Formula & Space group & System & Method & Density of states within about 0.4 eV of the Fermi energy [states/eV per atom] \\
\hline
TiW$_7$ & #229 & neutral vacant tungsten site (next to 8 W), 32-atom cell & optB88-vdW & 0.607 \\